Formula	Space group	Theory	Remark	Mixing enthalpy with respect to C2/m Y$_{2}$Sc$_{3}$N$_{5}$ and C2/m Ga$_{2}$Sc$_{3}$N$_{5}$ [meV per atom]
YGaSc$_{3}$N$_{5}$	Cm	HSEsol	doubtful: it includes the strain energy of another functional's geometry	24.58